First-principles data

With PBEsol, we obtain for cubic CuInPdRh (No. 216) a B_0 of 178 GPa. With PBEsol, we obtain for Ga3Al3P2As4 (Pm) a B_0 of 76 GPa. Calculations on TiRh2Fe (C2/m) with PBEsol yield a B_0 of 203 GPa. With PET-OMat-S (machine-learned potential), we obtain for HfSb3 (Cmcm) a B_0 of 82 GPa. With PET-OMat-S (machine-learned potential), we obtain for Ti2VC3 (I4/mmm) a B_0 of 259 GPa. With PBEsol, we obtain for rhombohedral Al₄C₆HfZr₂ (No. 166) a B_0 of 201 GPa. With r²SCAN, we obtain for monoclinic Li₃PSe₂Te₂ (No. 7) a B_0 of 24 GPa. Calculations on monoclinic LuNb₂O₈Sc (No. 3) with SevenNet-0 (machine-learned potential) yield a B_0 of 145 GPa. With r²SCAN, we obtain for orthorhombic AlGaSe₄Zn (No. 74) a B_0 of 75 GPa. Calculations on hexagonal AlCu₃Ti₂ (No. 194) with PBEsol yield a B_0 of 143 GPa. With r²SCAN, we obtain for Pd4Cu3InSn (Cm) a B_0 of 153 GPa. Calculations on tetragonal CoCuIn₈Pd₂ (No. 139) with PET-OMat-S (machine-learned potential) yield a B_0 of 70 GPa. Calculations on tetragonal Pb₂Pd (No. 140) with HSE06 yield a B_0 of 73 GPa. With PBEsol, we obtain for triclinic Al₃CaGe (No. 1) a B_0 of 59 GPa. Calculations on monoclinic Se₆Sn₂Ta (No. 12) with rVV10 yield a B_0 of 33 GPa. With PBEsol, we obtain for trigonal CoNi₃Pd₄ (No. 156) a B_0 of 211 GPa. Calculations on In5AlAs2P2Sb2 (Pm) with PET-OMAD-S (machine-learned potential) yield a B_0 of 53 GPa. With PBEsol, we obtain for LiCuGa2Se4 (I-42m) a B_0 of 54 GPa. With HSE06, we obtain for orthorhombic BiTe₃Y₄ (No. 65) a B_0 of 65 GPa. Calculations on tetragonal CuGe₂MnSr (No. 119) with PET-OMat-S (machine-learned potential) yield a B_0 of 64 GPa. Calculations on tetragonal CuRhSi₂Zr (No. 119) with PBEsol yield a B_0 of 182 GPa. Calculations on trigonal CHf₆N₂ (No. 162) with PBEsol yield a B_0 of 171 GPa. With PBEsol, we obtain for hexagonal BaRh₆Si₄ (No. 187) a B_0 of 193 GPa. With PBEsol, we obtain for hexagonal Ca₃Ge₂In₃Rh (No. 189) a B_0 of 65 GPa.